Calculated properties

Q: What does GGA-PBEsol give for the band of the Si-O stretch of OH bonded to Si (mixed with the bend of OH bonded to Si; the lower in wavenumber of 2 such; one mode per cell) at the reacting site after the step H2O(g) → OH* + H* (at the two atoms of one dimer (bare Si and bare Si)) on clean Si(001)-2×1 (2.4 nm² cell) (remark: not checked against measurements; the product may have lower forms; rough, from few k-points)?
A: The per-cell infrared absorption intensity summed over x and y in the surface plane is 190 km/mol.

Task: estimate the GGA-PBEsol result for the band of the bend of OH bonded to Si (2 modes per cell) at the reacting site after the step O-H* + Si(nPr)Cl3 → O-SiCl3* + C3H8 on α-cristobalite SiO2(101) slab bearing 4.9 single silanols (≡Si-OH) per square nanometer of surface (in-plane cell area of 1.6 nm²) (remark: not checked against measurements; the product may have lower forms; less sure, as it couples to atoms that were held; rough, from few k-points).
Answer: per-cell infrared absorption intensity summed over x and y in the surface plane 98 km/mol